Calculated properties

compound	space group	case	theory	remark	result	experiment
NbCrTe5 (niobium chromium telluride)	No. 11	(010) surface plane, 7.6 Å film	DFT-PBEsol	-	electron work function 4.93 eV	-
Rh-In-Sn compound Rh2In2Sn	No. 164	(10-10) surface plane, 7.7 Å film	DFT-r2SCAN	-	density of electronic states g(E) within roughly 0.2 eV on either side of the Fermi level 0.509 states/eV per atom	-
Hf3NbS8 (hafnium niobium sulfide)	No. 164	point defect P_S (site 3 of 4), 1 in 24	HSE06+D3(BJ)	-	density of electronic states g(E) within roughly 0.4 eV on either side of the Fermi level 0.260 states/eV per atom	-
Cu2SiS3	No. 36	-	DFT-HSE06	-	calculated width of the largest electronic gap close to EF 2.490 eV; calculated energy gap between occupied and unoccupied states 2.490 eV	Cu2SiS3 (phase not stated): band gap 2.56 eV
Au-Cu-Sn compound AuCuSn2	No. 164	(10-10) surface plane, 3.7 Å film	DFT-r2SCAN	-	avg. NN distance rNN 2.635 Å; film thickness measured between the outermost atomic centers 2.223 Å; minimum interatomic distance 2.558 Å	-
Pb4GeTe5	I4	(100) surface, 15.0 Å film	vdW-DF2	doubtful: it includes the strain energy of another functional's geometry	γ_surf 0.24 J m⁻²	-
Sc3Ge2 (scandium germanide)	No. 148	neutral point defect Sc_i, 30-atom cell, Sc-rich	DFT-r2SCAN	-	energy of formation 0.60 eV	-
Y8Al	I4/mmm	(110) surface, 14.8 Å film	PET-OMat-S (machine-learned potential)	-	γ_surf 0.79 J m⁻²	-
ZrS2	R-3m	sheet, 1 layer	PET-OMat-S+D3(BJ) (machine-learned potential)	-	energy of cleavage 0.39 J m⁻²	-
Ag-Cu compound AgCu6	No. 71	(100) surface plane, 3.9 Å film	DFT-HSE06	doubtful: it includes the strain energy of another functional's geometry	γ_surf 1.34 J m⁻²	-
InAlSe2 (indium aluminum selenide)	No. 160	-	PET-OMat-S (machine-learned potential)	-	formation energy from the elements -0.61 eV/atom	-
Mg-Co-Zn compound MgCoZn11	No. 2	point defect In_Zn (next to 1 Co, 2 Mg and 9 Zn), 1 in 22	mBEEF	-	density of electronic states g(E) within roughly 0.4 eV on either side of the Fermi level 0.342 states/eV per atom	-
ZrCuGaGe	P4/nmm	-	r2SCAN+SOC	-	density of electronic states g(E) within roughly 0.4 eV on either side of the Fermi level 0.463 states/eV per atom	-
TaNbPd	P4/nmm	(100) surface, 4.9 Å film	DFT-r2SCAN	-	γ_surf 2.61 J m⁻²	-
Mg3IrCu2	P-3m1	(10-10) surface, 3.8 Å film	DFT (LDA)	-	calculated band-gap energy 0.00 eV	-
NpSeO5	-	N substituting for O (site 3 of 3) in a sheet, 5% N	DFT-r2SCAN	doubtful: the cell isn't fully relaxed	net μ_spin per cell 3 μ_B; highest spin magnetic moment among all atomic sites 1.143 μ_B	-